Relaxed structures from a DFT study of Ar on Ta's site at the 1/2⟨111⟩ screw dislocation in Ta (Im-3m)

They can include metastable forms and reference structures, such as a clean host or a free molecule. Learned potentials proposed many of the starting structures, and made any amorphous part.

The defect in the dipole's cell (ArTa404), relaxed in PBEsol with the first 210 atoms held:
405
Lattice="20.1175 -20.9409 1.3583 20.1175 20.9409 -1.3583 0 0 8.5265" pbc="T T T"
Ta 11.43 10.471 -0.601
Ta 15.443 8.143 -0.408
Ta 23.48 12.792 -0.355
Ta 19.458 5.823 -0.274
Ta 19.456 10.471 -0.34
Ta 19.476 1.164 -0.065
Ta 6.075 5.815 -0.018
Ta 15.485 -1.178 0.117
Ta 10.098 3.543 0.249
Ta 4.705 -1.177 0.336
Ta 10.095 8.146 0.263
Ta 11.452 -3.509 0.509
Ta 14.115 5.815 0.529
Ta 14.104 10.471 0.475
Ta 26.17 12.791 0.496
Ta 18.118 8.146 0.607
Ta 22.138 10.472 0.596
Ta 8.746 1.156 0.714
Ta 4.737 3.485 0.741
Ta 22.138 15.115 0.682
Ta 18.129 3.491 0.756
Ta 7.401 -5.836 0.891
Ta 14.124 1.143 0.868
Ta 18.154 -1.172 1.024
Ta 22.176 -3.49 1.143
Ta 8.749 5.826 1.104
Ta 18.168 -5.827 1.238
Ta 3.366 -3.504 1.169
Ta 7.351 -1.213 1.179
Ta 22.187 -12.796 1.279
Ta 22.187 -8.145 1.292
Ta 14.141 -3.52 1.258
Ta 26.201 -10.47 1.424
Ta 12.771 8.145 1.365
Ta 12.771 3.489 1.484
Ta 16.779 10.472 1.513
Ta 24.824 10.471 1.48
Ta 10.095 -5.832 1.634
Ta 10.096 -1.192 1.639
Ta 16.785 5.818 1.579
Ta 20.797 8.15 1.568
Ta 20.796 12.794 1.581
Ta 24.825 15.109 1.56
Ta 20.803 3.499 1.711
Ta 16.803 1.158 1.829
Ta 7.421 3.49 1.853
Ta 6.049 -3.521 2.023
Ta 20.829 -1.164 1.964
Ta 16.823 -3.507 2.117
Ta 12.84 -1.213 2.105
Ta 20.849 -10.471 2.239
Ta 20.847 -5.822 2.173
Ta 11.442 5.825 2.249
Ta 11.43 10.471 2.241
Ta 24.862 -12.799 2.291
Ta 16.826 -8.151 2.261
Ta 24.862 -8.143 2.306
Ta 12.789 -5.837 2.379
Ta 6.066 1.143 2.444
Ta 15.443 8.143 2.435
Ta 28.875 -10.47 2.5
Ta 19.456 10.471 2.502
Ta 23.48 12.792 2.488
Ta 11.444 1.152 2.59
Ta 15.453 3.483 2.594
Ta 19.458 5.823 2.568
Ta 8.746 -8.153 2.663
Ta 8.739 -3.509 2.764
Ta 19.476 1.164 2.777
Ta 6.075 5.815 2.825
Ta 19.502 -3.498 3.03
Ta 15.485 -1.178 2.959
Ta 23.519 -15.124 3.134
Ta 10.098 3.543 3.091
Ta 10.095 8.146 3.105
Ta 23.526 -10.471 3.228
Ta 19.508 -8.149 3.173
Ta 15.482 -5.833 3.197
Ta 23.52 -5.817 3.162
Ta 4.705 -1.177 3.178
Ta 14.104 10.471 3.317
Ta 26.17 12.791 3.339
Ta 27.534 -12.796 3.361
Ta 11.452 -3.509 3.352
Ta 14.115 5.815 3.371
Ta 18.118 8.146 3.449
Ta 22.138 10.472 3.438
Ta 22.138 15.115 3.524
Ta 8.746 1.156 3.556
Ta 4.737 3.485 3.583
Ta 18.129 3.491 3.598
Ta 7.401 -5.836 3.733
Ta 14.124 1.143 3.71
Ta 18.154 -1.172 3.866
Ta 8.749 5.826 3.946
Ta 3.366 -3.504 4.011
Ta 22.176 -3.49 3.985
Ta 7.351 -1.213 4.021
Ta 22.187 -12.796 4.121
Ta 22.187 -8.145 4.134
Ta 18.168 -5.827 4.08
Ta 14.141 -3.52 4.1
Ta 12.771 8.145 4.207
Ta 26.201 -10.47 4.266
Ta 12.771 3.489 4.326
Ta 24.824 10.471 4.322
Ta 16.785 5.818 4.422
Ta 20.797 8.15 4.41
Ta 16.779 10.472 4.355
Ta 20.796 12.794 4.423
Ta 24.825 15.109 4.402
Ta 10.095 -5.832 4.476
Ta 10.096 -1.192 4.481
Ta 20.803 3.499 4.553
Ta 16.803 1.158 4.671
Ta 7.421 3.49 4.695
Ta 20.829 -1.164 4.806
Ta 6.049 -3.521 4.865
Ta 12.84 -1.213 4.947
Ta 20.846 -5.822 5.015
Ta 16.823 -3.507 4.959
Ta 24.862 -12.799 5.134
Ta 20.849 -10.471 5.081
Ta 16.826 -8.151 5.103
Ta 24.862 -8.143 5.149
Ta 11.441 5.825 5.091
Ta 11.43 10.471 5.083
Ta 12.789 -5.837 5.221
Ta 28.875 -10.47 5.342
Ta 6.066 1.143 5.286
Ta 15.443 8.143 5.277
Ta 19.456 10.471 5.344
Ta 23.48 12.792 5.33
Ta 11.444 1.152 5.432
Ta 15.453 3.483 5.436
Ta 19.458 5.823 5.41
Ta 8.746 -8.153 5.505
Ta 8.739 -3.509 5.606
Ta 19.476 1.164 5.619
Ta 6.075 5.815 5.667
Ta 15.485 -1.178 5.801
Ta 19.502 -3.498 5.872
Ta 10.098 3.543 5.934
Ta 10.094 8.146 5.947
Ta 23.519 -15.124 5.976
Ta 19.508 -8.149 6.015
Ta 15.482 -5.833 6.039
Ta 23.52 -5.817 6.004
Ta 4.705 -1.177 6.02
Ta 23.526 -10.471 6.07
Ta 27.534 -12.796 6.204
Ta 11.452 -3.509 6.194
Ta 14.115 5.815 6.213
Ta 14.104 10.471 6.159
Ta 26.17 12.791 6.181
Ta 18.118 8.146 6.291
Ta 22.138 10.472 6.28
Ta 8.746 1.156 6.398
Ta 4.736 3.485 6.425
Ta 18.129 3.491 6.441
Ta 22.138 15.115 6.365
Ta 7.401 -5.836 6.575
Ta 14.124 1.143 6.553
Ta 18.154 -1.172 6.708
Ta 22.176 -3.49 6.827
Ta 8.749 5.826 6.788
Ta 18.168 -5.827 6.922
Ta 3.366 -3.504 6.854
Ta 14.141 -3.52 6.942
Ta 7.351 -1.213 6.863
Ta 22.187 -12.796 6.963
Ta 22.187 -8.145 6.976
Ta 12.771 8.145 7.049
Ta 26.201 -10.47 7.108
Ta 12.771 3.489 7.168
Ta 16.779 10.472 7.197
Ta 24.824 10.471 7.163
Ta 24.825 15.109 7.244
Ta 10.095 -5.832 7.318
Ta 10.096 -1.192 7.323
Ta 16.785 5.818 7.263
Ta 20.797 8.15 7.252
Ta 20.796 12.794 7.264
Ta 20.803 3.499 7.395
Ta 16.803 1.158 7.513
Ta 7.421 3.49 7.536
Ta 20.829 -1.164 7.649
Ta 6.049 -3.521 7.707
Ta 16.823 -3.507 7.802
Ta 12.839 -1.213 7.789
Ta 20.849 -10.471 7.924
Ta 16.826 -8.151 7.946
Ta 20.847 -5.822 7.858
Ta 11.442 5.825 7.933
Ta 24.862 -12.799 7.976
Ta 24.862 -8.143 7.991
Ta 12.789 -5.837 8.063
Ta 6.066 1.143 8.128
Ta 28.875 -10.47 8.185
Ta 8.746 -8.153 8.347
Ta 11.444 1.152 8.274
Ta 15.453 3.483 8.277
Ta 8.739 -3.509 8.448
Ta 19.502 -3.498 8.715
Ta 23.519 -15.124 8.819
Ta 23.52 -5.817 8.846
Ta 23.526 -10.471 8.913
Ta 19.508 -8.149 8.858
Ta 15.482 -5.833 8.882
Ta 27.534 -12.796 9.046
Ta 20.808 17.439 -1.128
Ta 27.514 10.472 -0.505
Ta 27.502 5.845 -0.363
Ta 15.441 12.796 -0.435
Ta 23.477 8.153 -0.343
Ta 19.461 15.12 -0.283
Ta 23.478 3.505 -0.163
Ta 34.339 3.527 -0.089
Ta 19.478 19.77 -0.072
Ta 27.503 1.183 0.006
Ta 23.502 -1.158 0.107
Ta 36.894 -1.15 0.268
Ar 32.628 1.363 0.268
Ta 27.522 -3.481 0.38
Ta 30.201 5.837 0.418
Ta 26.165 8.157 0.541
Ta 11.44 -8.153 0.614
Ta 31.581 -1.242 0.609
Ta 18.119 12.796 0.597
Ta 31.545 -5.825 0.703
Ta 22.137 5.829 0.685
Ta 18.126 17.451 0.711
Ta 26.154 3.511 0.766
Ta 22.156 1.171 0.905
Ta 35.575 -3.497 0.986
Ta 26.186 -1.151 1.125
Ta 30.135 1.196 1.075
Ta 32.912 5.826 1.088
Ta 18.171 -15.111 1.214
Ta 18.168 -10.472 1.308
Ta 12.765 12.795 1.336
Ta 14.127 -12.786 1.44
Ta 14.135 -8.152 1.419
Ta 26.198 -5.811 1.352
Ta 35.604 1.203 1.448
Ta 28.861 8.159 1.369
Ta 30.21 -3.499 1.517
Ta 3.387 1.159 1.476
Ta 16.787 15.119 1.538
Ta 30.207 -8.142 1.602
Ta 28.812 3.525 1.631
Ta 24.818 5.836 1.607
Ta 10.092 -10.465 1.665
Ta 20.805 17.442 1.713
Ta 34.229 -5.825 1.818
Ta 20.829 -19.783 1.87
Ta 24.829 1.176 1.878
Ta 34.261 -1.192 1.988
Ta 16.839 -17.429 2.064
Ta 20.848 -15.116 2.142
Ta 31.561 8.162 2.145
Ta 24.854 -3.482 2.159
Ta 28.887 -1.134 2.202
Ta 16.824 -12.785 2.269
Ta 2.037 -1.172 2.257
Ta 31.512 3.606 2.303
Ta 27.514 10.473 2.336
Ta 28.87 -5.808 2.434
Ta 38.279 1.173 2.394
Ta 15.443 12.791 2.407
Ta 12.786 -10.465 2.46
Ta 27.504 5.842 2.479
Ta 23.477 8.154 2.5
Ta 19.462 15.117 2.559
Ta 32.896 -3.505 2.685
Ta 23.478 3.505 2.678
Ta 27.504 1.19 2.84
Ta 34.313 3.605 2.768
Ta 19.481 19.769 2.771
Ta 23.502 -1.156 2.948
Ta 19.51 -17.442 2.97
Ta 36.926 -1.148 3.107
Ta 15.493 -15.091 3.185
Ta 19.512 -12.791 3.164
Ta 27.532 -3.47 3.22
Ta 32.986 1.222 3.166
Ta 15.478 -10.469 3.28
Ta 30.193 5.856 3.278
Ta 27.535 -8.14 3.358
Ta 31.584 -1.187 3.438
Ta 26.165 8.156 3.382
Ta 18.119 12.795 3.44
Ta 11.441 -8.152 3.456
Ta 31.546 -5.822 3.546
Ta 22.137 5.829 3.526
Ta 26.152 3.513 3.609
Ta 18.133 17.446 3.553
Ta 22.154 1.171 3.747
Ta 35.58 -3.498 3.84
Ta 22.178 -17.451 3.932
Ta 30.21 1.21 3.875
Ta 32.899 5.84 3.947
Ta 26.176 -1.154 3.962
Ta 18.172 -15.107 4.058
Ta 18.166 -10.473 4.151
Ta 26.195 -5.813 4.193
Ta 28.86 8.161 4.215
Ta 12.765 12.794 4.179
Ta 14.134 -12.782 4.283
Ta 14.135 -8.15 4.263
Ta 3.385 1.159 4.318
Ta 35.603 1.186 4.269
Ta 30.207 -8.146 4.443
Ta 30.204 -3.494 4.35
Ta 24.816 5.836 4.45
Ta 16.783 15.123 4.379
Ta 10.092 -10.467 4.506
Ta 28.818 3.534 4.475
Ta 20.804 17.44 4.557
Ta 20.826 -19.781 4.715
Ta 34.227 -5.828 4.658
Ta 24.828 1.176 4.72
Ta 34.23 -1.176 4.805
Ta 16.855 -17.431 4.915
Ta 20.847 -15.118 4.984
Ta 24.85 -3.487 5.002
Ta 28.856 -1.152 5.042
Ta 31.554 8.162 4.995
Ta 16.824 -12.786 5.112
Ta 2.037 -1.173 5.099
Ta 31.537 3.489 5.089
Ta 38.279 1.161 5.233
Ta 27.513 10.474 5.178
Ta 15.443 12.792 5.249
Ta 12.788 -10.467 5.302
Ta 28.866 -5.817 5.271
Ta 27.499 5.846 5.32
Ta 23.476 8.154 5.342
Ta 19.46 15.116 5.401
Ta 32.901 -3.524 5.517
Ta 23.48 3.507 5.522
Ta 34.286 3.491 5.613
Ta 19.473 19.772 5.614
Ta 27.486 1.182 5.673
Ta 19.508 -17.442 5.814
Ta 23.503 -1.157 5.793
Ta 15.48 -15.103 6.047
Ta 19.511 -12.791 6.007
Ta 36.91 -1.178 5.953
Ta 32.912 1.096 5.958
Ta 15.48 -10.47 6.123
Ta 27.523 -3.487 6.062
Ta 30.191 5.84 6.111
Ta 27.535 -8.14 6.201
Ta 26.164 8.157 6.226
Ta 11.441 -8.152 6.298
Ta 31.497 -1.262 6.284
Ta 18.119 12.793 6.281
Ta 31.544 -5.827 6.385
Ta 26.156 3.512 6.449
Ta 22.137 5.829 6.369
Ta 18.129 17.447 6.397
Ta 22.155 1.171 6.59
Ta 35.568 -3.501 6.68
Ta 30.084 1.167 6.67
Ta 22.178 -17.45 6.775
Ta 26.176 -1.16 6.812
Ta 32.896 5.805 6.79
Ta 18.168 -15.113 6.896
Ta 18.167 -10.472 6.994
Ta 26.193 -5.812 7.035
Ta 12.765 12.792 7.022
Ta 14.121 -12.799 7.125
Ta 14.135 -8.152 7.105
Ta 35.635 1.167 7.086
Ta 28.86 8.158 7.057
Ta 30.198 -3.511 7.211
Ta 3.384 1.157 7.16
Ta 16.786 15.121 7.223
Ta 10.09 -10.466 7.35
Ta 30.208 -8.146 7.287
Ta 28.819 3.545 7.318
Ta 24.817 5.834 7.292
Ta 34.228 -5.83 7.502
Ta 20.83 -19.783 7.556
Ta 34.214 -1.185 7.626
Ta 24.827 1.176 7.565
Ta 16.835 -17.435 7.746
Ta 20.846 -15.119 7.827
Ta 24.846 -3.486 7.843
Ta 31.556 8.149 7.834
Ta 16.818 -12.794 7.949
Ta 2.033 -1.175 7.941
Ta 28.872 -1.158 7.904
Ta 31.512 3.542 7.88
Ta 12.786 -10.473 8.145
Ta 28.865 -5.817 8.115
Ta 38.275 1.164 8.089
Ta 32.889 -3.514 8.367
Ta 19.507 -17.446 8.655
Ta 19.508 -12.792 8.848
Ta 15.488 -15.104 8.879
Ta 15.479 -10.473 8.964
Ta 27.536 -8.141 9.044
Ta 22.175 -17.451 9.616

The defect in the dipole's cell (ArTa404), relaxed in PBEsol with the first 210 atoms held:
405
Lattice="20.1175 -20.9409 1.3583 20.1175 20.9409 -1.3583 0 0 8.5265" pbc="T T T"
Ta 20.804 17.443 -1.094
Ta 27.516 10.471 -0.531
Ta 23.479 8.151 -0.363
Ta 23.48 12.792 -0.355
Ta 19.458 5.823 -0.274
Ta 19.456 10.471 -0.34
Ta 19.476 1.164 -0.065
Ta 19.476 19.778 -0.01
Ta 15.485 -1.178 0.117
Ta 4.705 -1.177 0.336
Ta 30.211 5.833 0.265
Ta 11.452 -3.509 0.509
Ta 26.17 8.152 0.489
Ta 26.17 12.791 0.496
Ta 11.443 -8.153 0.598
Ta 18.118 8.146 0.607
Ta 22.138 10.472 0.596
Ta 8.746 1.156 0.714
Ta 4.737 3.485 0.741
Ta 22.137 5.828 0.661
Ta 22.138 15.115 0.682
Ta 18.129 3.491 0.756
Ta 7.401 -5.836 0.891
Ta 14.124 1.143 0.868
Ta 18.154 -1.172 1.024
Ta 32.905 5.837 1.008
Ta 18.167 -15.114 1.217
Ta 3.366 -3.504 1.169
Ta 7.351 -1.213 1.179
Ta 14.141 -3.52 1.258
Ta 28.863 8.154 1.301
Ta 14.135 -12.79 1.402
Ta 14.135 -8.151 1.41
Ta 3.385 1.16 1.489
Ta 12.771 3.489 1.484
Ta 24.823 5.833 1.543
Ta 24.824 10.471 1.48
Ta 10.094 -10.47 1.628
Ta 10.095 -5.832 1.634
Ta 10.096 -1.192 1.639
Ta 16.785 5.818 1.579
Ta 20.797 8.15 1.568
Ta 20.796 12.794 1.581
Ta 24.825 15.109 1.56
Ta 20.803 3.499 1.711
Ta 20.804 17.443 1.748
Ta 16.803 1.158 1.829
Ta 20.829 -19.777 1.908
Ta 6.049 -3.521 2.023
Ta 16.822 -17.436 2.087
Ta 20.845 -15.119 2.147
Ta 16.823 -3.507 2.117
Ta 12.84 -1.213 2.105
Ta 31.56 8.154 2.078
Ta 16.825 -12.791 2.253
Ta 16.826 -8.151 2.261
Ta 2.035 -1.172 2.281
Ta 27.516 10.471 2.311
Ta 12.789 -10.47 2.43
Ta 12.789 -5.837 2.379
Ta 6.066 1.143 2.444
Ta 27.517 5.838 2.362
Ta 38.271 1.172 2.46
Ta 23.479 8.151 2.48
Ta 19.456 10.471 2.502
Ta 23.48 12.792 2.488
Ta 11.444 1.152 2.59
Ta 15.453 3.483 2.594
Ta 19.458 5.823 2.568
Ta 8.746 -8.153 2.663
Ta 8.739 -3.509 2.764
Ta 19.476 1.164 2.777
Ta 19.476 19.778 2.833
Ta 19.501 -17.442 2.993
Ta 15.485 -1.178 2.959
Ta 30.211 5.833 3.107
Ta 15.48 -15.108 3.181
Ta 15.482 -5.833 3.197
Ta 4.705 -1.177 3.178
Ta 15.481 -10.47 3.261
Ta 26.17 8.152 3.331
Ta 26.17 12.791 3.339
Ta 11.443 -8.153 3.44
Ta 11.452 -3.509 3.352
Ta 18.118 8.146 3.449
Ta 22.138 10.472 3.438
Ta 22.137 5.828 3.503
Ta 22.138 15.115 3.524
Ta 8.746 1.156 3.556
Ta 4.737 3.485 3.583
Ta 18.129 3.491 3.598
Ta 7.401 -5.836 3.733
Ta 14.124 1.143 3.71
Ta 32.905 5.837 3.85
Ta 22.175 -17.45 3.944
Ta 18.154 -1.172 3.866
Ta 3.366 -3.504 4.011
Ta 7.351 -1.213 4.021
Ta 18.167 -15.114 4.059
Ta 14.141 -3.52 4.1
Ta 28.863 8.154 4.143
Ta 14.135 -12.79 4.245
Ta 14.135 -8.151 4.252
Ta 3.385 1.16 4.331
Ta 12.771 3.489 4.326
Ta 24.824 10.471 4.322
Ta 16.785 5.818 4.422
Ta 24.823 5.833 4.386
Ta 20.797 8.15 4.41
Ta 20.796 12.794 4.423
Ta 24.825 15.109 4.402
Ta 10.094 -10.47 4.47
Ta 10.095 -5.832 4.476
Ta 10.096 -1.192 4.481
Ta 20.803 3.499 4.553
Ta 20.804 17.443 4.59
Ta 16.803 1.158 4.671
Ta 20.829 -19.777 4.751
Ta 16.822 -17.436 4.93
Ta 6.049 -3.521 4.865
Ta 12.84 -1.213 4.947
Ta 31.56 8.154 4.92
Ta 20.845 -15.119 4.989
Ta 16.823 -3.507 4.959
Ta 16.824 -12.791 5.095
Ta 16.826 -8.151 5.103
Ta 2.035 -1.172 5.123
Ta 12.789 -5.837 5.221
Ta 27.517 5.837 5.204
Ta 27.516 10.471 5.153
Ta 12.789 -10.47 5.272
Ta 6.066 1.143 5.286
Ta 38.271 1.172 5.302
Ta 23.479 8.151 5.322
Ta 19.456 10.471 5.344
Ta 23.48 12.792 5.33
Ta 11.444 1.152 5.432
Ta 15.453 3.483 5.436
Ta 19.458 5.823 5.41
Ta 8.746 -8.153 5.505
Ta 8.739 -3.509 5.606
Ta 19.476 1.164 5.619
Ta 19.476 19.778 5.675
Ta 19.501 -17.442 5.835
Ta 15.485 -1.178 5.801
Ta 30.211 5.833 5.949
Ta 15.48 -15.108 6.023
Ta 15.482 -5.833 6.039
Ta 4.705 -1.177 6.02
Ta 15.481 -10.47 6.103
Ta 11.452 -3.509 6.194
Ta 26.17 8.152 6.173
Ta 26.17 12.791 6.181
Ta 11.443 -8.153 6.282
Ta 22.137 5.828 6.345
Ta 18.118 8.146 6.291
Ta 22.138 10.472 6.28
Ta 8.746 1.156 6.398
Ta 4.736 3.485 6.425
Ta 18.129 3.491 6.441
Ta 22.138 15.115 6.365
Ta 7.401 -5.836 6.575
Ta 14.124 1.143 6.553
Ta 18.154 -1.172 6.708
Ta 32.905 5.837 6.692
Ta 22.175 -17.45 6.786
Ta 18.167 -15.114 6.901
Ta 3.366 -3.504 6.854
Ta 14.141 -3.52 6.942
Ta 7.351 -1.213 6.863
Ta 28.863 8.154 6.985
Ta 14.135 -12.79 7.087
Ta 14.135 -8.151 7.094
Ta 3.385 1.16 7.173
Ta 12.771 3.489 7.168
Ta 24.823 5.833 7.227
Ta 24.824 10.471 7.163
Ta 24.825 15.109 7.244
Ta 10.094 -10.47 7.313
Ta 10.095 -5.832 7.318
Ta 10.096 -1.192 7.323
Ta 16.785 5.818 7.263
Ta 20.797 8.15 7.252
Ta 20.796 12.794 7.264
Ta 20.803 3.499 7.395
Ta 16.803 1.158 7.513
Ta 20.829 -19.777 7.593
Ta 6.049 -3.521 7.707
Ta 16.822 -17.436 7.772
Ta 20.845 -15.119 7.831
Ta 16.823 -3.507 7.802
Ta 12.839 -1.213 7.789
Ta 31.56 8.154 7.762
Ta 16.824 -12.791 7.938
Ta 16.826 -8.151 7.946
Ta 2.035 -1.172 7.965
Ta 27.517 5.838 8.046
Ta 12.789 -10.47 8.114
Ta 12.789 -5.837 8.063
Ta 6.066 1.143 8.128
Ta 38.271 1.173 8.144
Ta 8.746 -8.153 8.347
Ta 11.444 1.152 8.274
Ta 15.453 3.483 8.277
Ta 8.739 -3.509 8.448
Ta 19.501 -17.442 8.678
Ta 15.48 -15.108 8.865
Ta 15.481 -10.47 8.946
Ta 15.482 -5.833 8.882
Ta 22.175 -17.45 9.629
Ta 11.441 10.457 -0.592
Ta 15.447 8.141 -0.402
Ta 15.448 12.794 -0.382
Ta 23.481 3.51 -0.221
Ta 19.462 15.121 -0.246
Ta 34.259 3.523 -0.126
Ta 6.075 5.812 -0.016
Ta 30.205 1.199 0.271
Ta 10.098 3.542 0.253
Ta 10.098 8.139 0.276
Ta 27.573 -3.477 0.373
Ta 36.921 -1.159 0.41
Ta 14.114 5.816 0.532
Ta 14.111 10.466 0.492
Ta 27.506 -8.214 0.602
Ta 26.165 3.521 0.635
Ta 18.121 12.798 0.626
Ta 32.961 1.22 0.715
Ta 31.568 -5.824 0.841
Ta 18.132 17.451 0.799
Ta 22.153 1.174 0.87
Ta 26.184 -1.141 1.004
Ta 22.177 -3.489 1.13
Ta 8.75 5.822 1.109
Ta 18.171 -5.827 1.235
Ta 35.569 -3.484 1.163
Ta 31.573 -1.141 1.174
Ta 22.185 -12.797 1.277
Ta 18.167 -10.47 1.302
Ta 22.187 -8.142 1.286
Ta 26.185 -10.501 1.438
Ta 26.159 -5.804 1.388
Ta 28.853 3.514 1.389
Ta 12.775 8.142 1.377
Ta 12.794 12.8 1.409
Ta 16.781 10.471 1.52
Ta 35.603 1.177 1.561
Ta 16.786 15.125 1.616
Ta 30.263 -8.197 1.711
Ta 30.252 -3.486 1.719
Ta 24.825 1.176 1.773
Ta 34.24 -5.814 1.941
Ta 7.421 3.488 1.856
Ta 20.831 -1.164 1.957
Ta 31.567 3.511 1.978
Ta 24.862 -3.472 2.114
Ta 28.853 -1.128 2.108
Ta 20.848 -10.469 2.235
Ta 20.845 -5.819 2.164
Ta 24.861 -12.801 2.295
Ta 24.863 -8.152 2.296
Ta 34.243 -1.143 2.299
Ta 11.443 5.821 2.255
Ta 11.44 10.471 2.264
Ta 15.447 8.14 2.44
Ta 28.871 -10.485 2.515
Ta 28.901 -5.814 2.458
Ta 15.449 12.798 2.464
Ta 27.469 1.218 2.627
Ta 23.482 3.507 2.62
Ta 19.461 15.121 2.595
Ta 34.258 3.52 2.717
Ta 6.074 5.81 2.827
Ta 32.905 -3.49 2.917
Ta 23.503 -1.158 2.896
Ta 19.499 -3.498 3.025
Ta 23.519 -15.126 3.134
Ta 23.522 -5.81 3.147
Ta 30.206 1.202 3.115
Ta 10.098 3.542 3.095
Ta 10.094 8.146 3.117
Ta 19.507 -12.793 3.16
Ta 23.522 -10.47 3.224
Ta 19.508 -8.149 3.169
Ta 27.553 -3.493 3.187
Ta 36.921 -1.159 3.253
Ta 14.113 10.472 3.333
Ta 27.537 -12.801 3.367
Ta 27.544 -8.14 3.363
Ta 14.114 5.815 3.375
Ta 26.164 3.525 3.476
Ta 18.122 12.797 3.468
Ta 32.958 1.214 3.557
Ta 18.133 17.453 3.643
Ta 31.561 -5.818 3.661
Ta 22.148 1.176 3.711
Ta 26.177 -1.138 3.845
Ta 22.177 -3.487 3.972
Ta 35.573 -3.482 4.008
Ta 31.558 -1.154 4.018
Ta 8.75 5.824 3.951
Ta 22.184 -12.798 4.12
Ta 18.167 -10.471 4.144
Ta 22.19 -8.147 4.128
Ta 18.168 -5.827 4.078
Ta 26.2 -5.803 4.186
Ta 28.854 3.517 4.233
Ta 12.772 8.146 4.216
Ta 12.778 12.794 4.25
Ta 26.198 -10.476 4.271
Ta 35.602 1.177 4.405
Ta 16.783 10.47 4.362
Ta 30.215 -8.133 4.529
Ta 30.204 -3.538 4.549
Ta 16.789 15.127 4.457
Ta 24.819 1.183 4.61
Ta 7.421 3.489 4.698
Ta 34.241 -5.806 4.781
Ta 20.827 -1.162 4.799
Ta 31.569 3.509 4.822
Ta 28.856 -1.118 4.945
Ta 20.847 -5.82 5.005
Ta 24.836 -3.478 4.951
Ta 24.86 -12.803 5.132
Ta 20.849 -10.47 5.077
Ta 24.846 -8.141 5.134
Ta 34.238 -1.147 5.139
Ta 11.442 5.823 5.096
Ta 11.446 10.457 5.098
Ta 28.873 -5.794 5.27
Ta 15.444 8.141 5.282
Ta 15.448 12.799 5.303
Ta 28.879 -10.483 5.352
Ta 19.459 15.121 5.439
Ta 27.468 1.224 5.467
Ta 23.483 3.507 5.463
Ta 34.257 3.519 5.561
Ta 23.499 -1.149 5.736
Ta 6.075 5.813 5.67
Ta 32.88 -3.483 5.758
Ta 19.499 -3.497 5.868
Ta 10.099 3.542 5.937
Ta 23.52 -15.123 5.978
Ta 19.507 -12.793 6.001
Ta 19.507 -8.149 6.012
Ta 23.488 -5.807 5.978
Ta 27.499 -3.414 6.013
Ta 30.205 1.199 5.958
Ta 10.091 8.145 5.963
Ta 23.521 -10.473 6.066
Ta 36.919 -1.16 6.096
Ta 27.532 -12.801 6.208
Ta 27.491 -8.215 6.162
Ta 14.116 5.812 6.216
Ta 14.114 10.469 6.176
Ta 26.165 3.524 6.32
Ta 18.119 12.796 6.311
Ta 32.953 1.204 6.398
Ta 31.603 -5.818 6.491
Ta 18.13 17.452 6.484
Ta 22.149 1.175 6.555
Ta 26.175 -1.116 6.694
Ta 22.172 -3.481 6.818
Ta 35.565 -3.485 6.849
Ta 8.749 5.821 6.792
Ta 18.166 -5.826 6.919
Ta 31.547 -1.174 6.857
Ta 22.183 -12.796 6.962
Ta 18.166 -10.471 6.986
Ta 22.186 -8.146 6.973
Ta 26.105 -5.781 7
Ta 26.192 -10.483 7.114
Ta 28.853 3.513 7.076
Ta 12.776 8.141 7.063
Ta 12.77 12.796 7.089
Ta 35.598 1.175 7.247
Ta 16.783 10.467 7.203
Ta 16.787 15.125 7.298
Ta 30.278 -8.185 7.353
Ta 30.18 -3.576 7.387
Ta 24.818 1.184 7.456
Ta 7.421 3.488 7.54
Ta 34.232 -5.813 7.631
Ta 20.826 -1.162 7.641
Ta 31.567 3.507 7.662
Ta 24.867 -3.476 7.8
Ta 28.87 -1.153 7.795
Ta 20.844 -10.472 7.919
Ar 28.544 -6.218 7.85
Ta 20.845 -5.819 7.854
Ta 11.441 5.822 7.939
Ta 24.86 -12.799 7.972
Ta 24.863 -8.139 7.985
Ta 34.237 -1.151 7.98
Ta 28.88 -10.465 8.199
Ta 27.471 1.212 8.313
Ta 32.868 -3.499 8.595
Ta 23.502 -1.159 8.579
Ta 19.501 -3.496 8.71
Ta 23.519 -15.126 8.82
Ta 19.507 -12.793 8.844
Ta 23.519 -5.812 8.824
Ta 23.518 -10.469 8.906
Ta 19.508 -8.15 8.853
Ta 27.539 -12.801 9.047
